r²SCAN+rVV10 run on a 2-atom In cluster on α-cristobalite SiO2(101) with 4.9 single silanols per nm², lowest form found, unreacted with the surface (remark: this method missed its lab check) finished: island binding energy per atom with respect to well-separated adatoms (> 0 if bound) = 0.40 eV, adatom detachment energy (one atom, final state an isolated adatom) = 0.80 eV, mean adsorption energy per atom relative to free atoms (positive = exothermic) = 1.08 eV
DD-PBE0 on HSE06 geometries run on β-trisilicon tetranitride, point defect V_N, charge +2, spin 1/2, on the N site with 3 Si at a mean 1.73 Å, about Cs symmetry, nucleus: N with 3 Si at 1.68 to 1.76 Å, 3.79 Å from the atom with the most spin, mean of 2 alike (remark: this charge is never the stable one) finished: a_iso(¹⁴N) = 4.04 MHz, ¹⁴N anisotropic hyperfine constant b (A∥ = a + 2b) = 1.14 MHz, quadrupolar coupling constant CQ for nitrogen-14 = -2.19 MHz, integrated spin magnetization in the atom's Voronoi volume = 0.021 electrons
vdW-DF2 run on Mo(NMe2)4 adsorbed on bare Cu(111), coverage 0.67 per nm², intact (remark: the same calculation in r2SCAN+rVV10 missed its lab check) finished: binding energy to the surface (negative if bound) = -0.32 eV
PBEsol + Boltzmann transport run on O adatom on fcc Ir(110), one per surface cell, 125 Å² surface cell (remark: the same calculation in r2SCAN missed its lab check) finished: diffuse scattering fraction 1 - p (0 for specular scattering) = 0.581, ⟨Δρ·d⟩ per surface, average over current directions, thick film = 4.03 μΩ cm nm, Δρ·d per surface, thick-film limit, I ∥ [1-10] = 3.20 μΩ cm nm, Δρ·d per surface, thick-film limit, I ∥ [001] = 4.87 μΩ cm nm, diffuse scattering cross-section per defect, σ_diff = 11.6 Å², increase in ρt over the clean surface, normalized to 1 defect per nm² = 0.80 μΩ cm nm
HISS run on 4H-carborundum, point defect Ir_Si, on the hexagonal site of Si, net spin 1 μB at charge 0 and 2 μB at charge -1 (remark: such barriers missed their lab check, and real ones can be far lower) finished: electron capture barrier from Marcus theory (initial charge state 0) = 0.46 eV
a collision-limit estimate on r²SCAN-D4//PBE0-D3(BJ) run on gas-phase reaction TaCl4(O2CH) → TaCl4 + O2CH (remark: not checked against measurements) finished: upper-bound log10 k(p→∞) at 200 °C, with k in s⁻¹ = -21.8, upper-bound log10 k(p→∞) at 300 °C, with k in s⁻¹ = -14.6, upper-bound log10 k(p→∞) at 400 °C, with k in s⁻¹ = -9.5
HSE06 hybrid DFT run on amorphous Ga2O3 containing one interstitial O2 molecule, at a site beside a void where it rests at charge 0 as a triplet O2 molecule, with O bonded to no metal, and O bonded to no metal (remark: a learned potential made the glass; not checked against measurements, and a related check on crystals missed; one site in one model) finished: effective correlation energy U = 0.01 eV
r2SCAN meta-GGA run on cobalt disilicide (CoSi2) (#225), fluorite-type structure, in shear on (111) along [-1-12], other stresses relaxed (remark: past the first instability in r2SCAN) finished: Si–Si distance for the most elongated Si–Si neighbor pair under 35% shear strain = 3.556 Å, Si–Si distance for the most elongated Si–Si neighbor pair under 38.5% shear strain = 3.645 Å, Si–Si distance for the most elongated Si–Si neighbor pair under 42% shear strain = 3.737 Å
HSE06+rVV10 on r²SCAN+rVV10 geometries run on lone potassium atom on a free-standing one-layer 1H-WSe2 membrane with one vacant Se column (two Se atoms missing) (remark: not checked against measurements; the top is a crossing of two electronic states; the highest hop lies on one face, not in the crossing) finished: trans-sheet penetration energy barrier measured from the as-landed position = 5.49 eV
PBE0-D3(BJ)//ωB97X-D3(BJ) run on gas-phase dissociative electron attachment e⁻ + ZrPhCl3 → ZrCl3⁻ + Ph (remark: not checked against measurements; a ground state's spin is unsure) finished: thermodynamic threshold energy at 0 K = 2.07 eV
optB88-vdW//r²SCAN+rVV10 run on Ru(0001) (clean surface), RuO4 adsorbed on a full inhibitor layer of 2,2,6,6-tetramethyl-3,5-heptanedione (enol) (bound by Hthd → C11H19O2* + ½ H2; 1.9 per nm²), 1.57 nm² cell (remark: not checked against measurements; the adsorbed precursor is ionized, so this holds only at about one per cell) finished: adsorption energy of the intact molecule, negative when bound = -1.12 eV
B2GP-PLYP-D3(BJ)//ωB97X-D3(BJ) run on gas-phase dissociation YCl3(SMe2) → YCl2(SMe2) + Cl (remark: not checked against measurements) finished: dissociation energy at 0 K = 5.76 eV
r²SCAN on r²SCAN+rVV10 geometries run on bare Pnma-NiSi(010) (shortest cell edge along b), reacted CF3 (split into CF2 (on Si) and F (on Si)), coverage 0.89 per nm² (remark: the thin slab distorts; the surface is metastable, as it has a lower form; other products may be lower) finished: WF after adsorption = 5.29 eV
DD-RSH-CAM run on alpha-calcium difluoride, point defect H_i finished: nearest-neighbour H–F distance, charge state +1 = 1.09 Å, nearest-neighbour H–F distance, charge state -1 = 2.49 Å
ωB97X-D3(BJ) run on gaseous ClO2⁺, singlet, cation of: chlorine dioxide finished: harmonic frequency 1 of 3 (lowest to highest) = 550 cm^-1, harmonic frequency 2 of 3 (lowest to highest) = 1219 cm^-1, harmonic frequency 3 of 3 (lowest to highest) = 1483 cm^-1
r²SCAN+rVV10//rev-vdW-DF2 run on NbF3 adsorbed on the Si-terminated NbSi2(10-12) surface (remark: the same calculation in rev-vdW-DF2 missed its lab check on binding energies; the surface itself rearranges; some starts fell apart, so it may be short-lived) finished: adsorption Gibbs free energy ΔG_ads(T, p) at T = 200 °C and p = 10 Pa, harmonic approximation = -2.18 eV, adsorption Gibbs free energy ΔG_ads(T, p) at T = 300 °C and p = 10 Pa, harmonic approximation = -1.88 eV, adsorption Gibbs free energy ΔG_ads(T, p) at T = 400 °C and p = 10 Pa, harmonic approximation = -1.58 eV
RPBE ΔSCF on r²SCAN+rVV10 geometries run on bare C54-TiSi2(001), C atom (bonded to H, C and N, and to Si of the surface) of intact adsorbed pyridine, coverage 0.64 per nm² (remark: not checked against measurements; the thin slab distorts; the surface is metastable, as it has a lower form) finished: core-level C 1s binding-energy shift (relative to C bonded to H, N and C in gaseous pyridine, after adding the adsorbate-free surface's work function) = -2.61 eV
HSE06 + Boltzmann transport with a constant relaxation time run on Sc3RuC4 (Immm), r2SCAN structure, axes a < b < c (remark: the same calculation in r2SCAN missed its lab check on Hall coefficients for a constant mean free path; the lattice has imaginary phonons at 295 K in one or more functionals; the mean Hall coefficient's sign depends on the scattering that is assumed; so anisotropic that a polycrystal's value can lie far from the mean) finished: initial slope dρ_H/dB of the ordinary Hall resistivity for B ∥ a at 295 K (negative if electron-like) = 4.17 ×10⁻¹⁰ m³/C, ordinary low-field Hall coefficient RH for B ∥ b at 295 K (negative for electrons) = 9.67 ×10⁻¹⁰ m³/C, 295 K low-field ordinary Hall coefficient (B along c, electrons negative, holes positive) = 0.549 ×10⁻¹⁰ m³/C, low-field ordinary Hall constant at 295 K, averaged over field directions (positive if hole-like) = 4.80 ×10⁻¹⁰ m³/C
HSE06 ΔSCF on r²SCAN+rVV10 geometries run on hydroxylated (-111) surface of monoclinic ZrO2 with 4.5 bridging OH groups per nm², O atom (in C6H18N3O3Zr; bonded to C and O) of the adsorbed product of the step O-Zr(NMe2)3* + O3 → O-Zr(NMe2)2(NMeCH2-OOOH)* (earlier: Zr(NMe2)4 binds at O-H and loses NMe2 as HNMe2), coverage 0.75 per nm² (remark: its lab check passed, but had no case like this; the product may have lower forms; less sure, as electrons probably drifted into a level that the hole pulls down) finished: O 1s XPS peak position on a binding-energy scale zeroed at the adsorbate-free surface's vacuum level and calibrated with one measured line = 538.46 eV, O 1s CLS relative to the substrate component = 3.83 eV
CCSD(T)//ωB97X-D3(BJ) run on gas-phase dissociative ionization e⁻ + 4-MeC6H4NH2 → C7H7 (SMILES Cc1cc[c]cc1) + NH2⁺ + 2 e⁻, parent molecule: 4-methylaniline finished: thermodynamic threshold energy at 0 K = 15.53 eV
r2SCAN meta-GGA run on amorphous InGaZnO_x (In/Ga/Zn molar ratio 3/1/2), O atom (bonded to 3 In and 1 Zn; 3.91 Å from the defect) at interstitial H (charge -1; as H on metal; nearest metals Zn at 1.8 Å, In at 1.8 Å, Ga at 2.3 Å, Zn at 2.6 Å and In at 3.5 Å) (remark: not checked against measurements; a learned potential made the glass; usually not the lowest form at this charge; without the cell's charged background, about 0.2 eV higher per unit of positive charge; with the core hole its sign may differ) finished: O 1s binding energy shift without final-state effects, relative to the O average in the defect-free film = 0.21 eV, O 1s binding energy shift in the initial-state approximation, relative to the same atom without the defect = 0.01 eV
r²SCAN + T-matrix and Boltzmann transport run on carbon (C) (#227), point defect Ni_i, neutral, 1e20 defects/cm³ (remark: this method missed its lab check) finished: lattice thermal conductivity at 300 K with defect scattering from force-constant changes only (defect mass neglected) = 445 W m⁻¹ K⁻¹
DFT (PBEsol) run on charge-compensated Gd/Sc co-doped polar orthorhombic ZrO2 (Pca2_1) with Gd on 3.12% and Sc on 3.12% of cation sites and vacancies on 1.56% of O sites, stress-free, one quasi-random Zr30GdScO63 cell, single domain, axis 1 the long one and 3 along the polarization as counted from fluorite (remark: not checked against measurements) finished: piezoelectric modulus d33 = -2.4 pm/V, piezoelectric modulus d31 = -1.7 pm/V, piezoelectric modulus d32 = -2.8 pm/V, piezoelectric modulus d15 = -2.7 pm/V, piezoelectric modulus d24 = 10.3 pm/V, substrate-clamped piezoelectric response d33,f along c = -3.88 pm/V
ωB97M-V/SMD//B3LYP-D4 run on the aqueous reaction NH3 + Si(OH)(SiH3)3 → Si(OH)(NH2)(SiH3)2 + SiH4, undissociated molecules at 1 mol/L in pure water, no explicit solvent (remark: checked against only a few measurements) finished: ΔG_rxn at 25 °C = -60.9 kJ mol⁻¹, electronic energy change of the reaction = -54.1 kJ mol⁻¹